crystal	functional	remark	static dielectric constant
amorphous Al80Si12Zr8 oxynitride with 39% N	r2SCAN	a learned potential made the glass	10.4
amorphous Zn52Ga22In20Sn6 oxide	r2SCAN	a learned potential made the glass	13.3
a-Si0.52N0.48 (density 2.558 g/cm³)	r2SCAN	a learned potential made the glass	9.36
a-SiO2-B2O3 (25.8 mol% B2O3, balance SiO2)	r2SCAN	a learned potential made the glass	3.67
a-SiO2-Al2O3-GeO2 (23.5 mol% GeO2 and 17.6 mol% Al2O3, balance SiO2)	r2SCAN	a learned potential made the glass	5.47
amorphous Hf85Nb8Ta7 oxide	r2SCAN	a learned potential made the glass	19.5
amorphous Ta45Zr36Ti19 oxide	r2SCAN	a learned potential made the glass	22.5
a-Y0.37Mg0.31Hf0.26La0.06OxNy (N/(N+O) = 0.34)	r2SCAN	a learned potential made the glass	19.5